Computed values

r2SCAN+U predicts that the palladium chromium fluoride PdCrF$_6$ [R$\bar{3}$, No. 148] has a volume of 12.0 Å³ per atom.
r2SCAN predicts that the scandium nickel boride ScNi$_4$B$_2$ [P4$_2$/mnm, No. 136] has a volume of 10.2 Å³ per atom.
HSE06 gives the magnesium cobalt iron oxide MgCoFeO$_4$ [Imma, No. 74] a volume of 10.3 Å³ per atom.
PBE gives intermetallic Sc$_2$RhPd [Fm$\bar{3}$m, No. 225] a volume of 17.5 Å³ per atom.